Calculated properties

[r²SCAN] α-quartz silicon(IV) oxide, V_O-V_O, lowest-energy configuration for each charge state (remark: not checked against measurements): defect relaxation volume in charge state -1 at E_F = E_VBM = -10.1 Å^3, relaxation volume in charge state -1 with the Fermi level at the conduction band minimum = -25.0 Å^3
[harmonic transition-state theory on optB88-vdW//rev-vdW-DF2] the reaction NH3* + O* → NH2* + OH* on Si-terminated PtSi(011) (axes b < a < c) (remark: the same calculation in rev-vdW-DF2 missed its lab check on barriers; no saddle, as the path falls straight to the products): base-10 logarithm of the per-site reverse rate constant in s⁻¹ at 300 °C and unit coverages = 2.7
[transition-state theory on optB88-vdW//r2SCAN+rVV10] amorphous Si3N4 with surface densities of 4.3 NH2 and 4.3 NH per nm², MoO2Cl2 adsorbed on a full inhibitor layer of methanesulfonic acid (bound by MeSO3H + NH2* → CH3SO3* + NH3; 3.4 per nm²), cell footprint 1.16 nm², gas pressure set to 10 Pa (remark: not checked against measurements; one patch of a glass that a learned potential made; the slab has a lower form; with estimated vibrations): log10 of the fractional coverage of physisorbed or chemisorbed intact molecules in equilibrium with the gas at 400 °C, not counting reactions = -7.6
[LAK on r2SCAN geometries] non-crystalline InGaZnO4, Zn atom (bonded to 5 O; to 4 O without the defect; 2.62 Å from the defect) at interstitial H (charge -1; as a hydroxyl; nearest metals Ga at 2.6 Å, Zn at 2.6 Å, Zn at 2.8 Å, In at 2.9 Å and In at 3.1 Å) (remark: such values missed their lab check; a learned potential made the glass; metals trap two of the electrons, and in HSE06 such forms are almost never as stable as charge +1): ⁶⁷Zn quadrupole coupling constant (C_Q) = 17.3 MHz